Simulation summary

1. unpassivated (0001) face of hexagonal La2O3, ordered monolayer of the phosphonic acid C18H39O3P (R-PO(OH)2 → RPO3H* + H*, R = octadecyl, H* on a surface anion): BEEF-vdW on rev-vdW-DF2 geometries (remark: not checked against measurements; a small difference, which magnifies errors; at one density or more, protons moved, so the layer isn't quite the equation's product; at one density or more, includes a rearrangement of the surface) ΔE_rxn per additional molecule for a coverage change from 2.99 to 3.74 nm⁻² (exothermic if negative) -2.9 eV, ΔE_rxn per additional molecule for a coverage change from 3.74 to 4.99 nm⁻² (exothermic if negative) 3.8 eV
2. bare tetragonal SrTiO3(001), SrO-ended, ordered monolayer of the phosphonic acid C6H7O3P (R-PO(OH)2 → RPO3H* + H*, R = phenyl, H* on a surface anion): optB88-vdW on rev-vdW-DF2 geometries (remark: not checked against measurements; a small difference, which magnifies errors; at one density or more, protons moved, so the layer isn't quite the equation's product) ΔE_rxn per additional molecule for a coverage change from 3.30 to 4.95 nm⁻² (exothermic if negative) -3.0 eV
3. clean rhodium (111) surface, ordered monolayer of the amine C4H11N (R-NH2 → RNH2*, R = butyl): BEEF-vdW on rev-vdW-DF2 geometries (remark: not checked against measurements; a small difference, which magnifies errors) ΔE_rxn per additional molecule for a coverage change from 4.02 to 4.60 nm⁻² (exothermic if negative) -1.0 eV, ΔE_rxn per additional molecule for a coverage change from 4.60 to 5.36 nm⁻² (exothermic if negative) -0.3 eV
4. adsorbate-free NiAl(110), ordered monolayer of the phosphonic acid C8H19O3P (R-PO(OH)2 → RPO3* + H2, R = octyl): optB88-vdW on rev-vdW-DF2 geometries (remark: not checked against measurements; a small difference, which magnifies errors; at one density or more, the molecules pull a cation off the surface, and may etch it) ΔE_rxn per additional molecule for a coverage change from 3.46 to 4.33 nm⁻² (exothermic if negative) -0.4 eV
5. clean platinum (111) surface, ordered monolayer of the alcohol C12H26O (R-OH → RO* + ½ H2, R = dodecyl): optB88-vdW on rev-vdW-DF2 geometries (remark: not checked against measurements; a small difference, which magnifies errors) ΔE_rxn per additional molecule for a coverage change from 3.75 to 4.28 nm⁻² (exothermic if negative) -0.5 eV, ΔE_rxn per additional molecule for a coverage change from 4.28 to 5.00 nm⁻² (exothermic if negative) -0.9 eV
6. unpassivated (110) face of rutile-structured TiO2, ordered monolayer of the alcohol C18H38O (R-OH → RO* + H*, R = octadecyl, H* on a surface anion): rev-vdW-DF2 (remark: not checked against measurements; sensitive to the slab's thickness; a small difference, which magnifies errors; at one density or more, protons moved, so the layer isn't quite the equation's product) ΔE_rxn per additional molecule for a coverage change from 2.61 to 3.49 nm⁻² (exothermic if negative) -3.0 eV
7. Si(110), with one H on each top Si atom, ordered monolayer of the alkene C20H40 (Si-H* + R-CH=CH2 → Si-CH2CH2R*, R = octadecyl): optB88-vdW on rev-vdW-DF2 geometries (remark: not checked against measurements; a small difference, which magnifies errors) ΔE_rxn per additional molecule for a coverage change from 3.19 to 4.79 nm⁻² (exothermic if negative) -3.5 eV